DFT results

With PBE, we obtain for Fe2RuPb (Fm-3m) a density of states within about 0.2 eV of the Fermi energy of 1.141 states/eV per atom, an average Fermi velocity of 2.886 10⁵ m/s, an electron spin polarization in an energy window around E_F of -49.36 % and a maximum site-projected spin moment of 2.258 μB.

Calculations on NbMo2WSe8 (Pmm2) with r²SCAN+D3(BJ) yield an average nearest-neighbor distance around Mo (CN = 6) of 2.536 Å.

With r2SCAN, we obtain for a (11-20)-oriented surface of LiNbO3-type LiTaO3 (film thickness 5.2 Å) an E_vac − E_CBM of 2.35 eV.

Calculations on a bismuth dopant on a selenium site (Bi_Se) (next to 3 Pt) in Sn2PtS4Se2 (P3m1) (substitution level 1/8) with LDA (remark: doubtful: it includes the strain energy of another functional's geometry) yield a substitutional energy of 0.77 eV.

Calculations on an indium dopant on a germanium site (In_Ge) (site 1 of 3) in ordered Ge0.25Si0.75 (Pm) (substitution level 1/6) with PBE (remark: doubtful) yield a cell spin magnetic moment of 0.000 μB and a maximum site-projected spin moment of 0.000 μB.

Calculations on the (11-20) surface of CdZnSeTe (P3m1) (8.5 Å film) with revPBE yield a calculated lowest direct band-gap energy E_dir of 1.746 eV.

Calculations on a (001)-oriented surface of BaSi (Cmcm) (film thickness 6.1 Å) with PBE (remark: doubtful: it includes the strain energy of another functional's geometry) yield a surface energy of 0.56 J m-2.

Calculations on Cu substituting for Zn in ScZnAlO4 (R3m) (under -3% of biaxial strain in the (0001) plane (on the ordered crystal's own axes), 1 in 4) with AM05 (remark: doubtful: it includes the strain energy of another functional's geometry) yield a substitutional energy of 2.70 eV.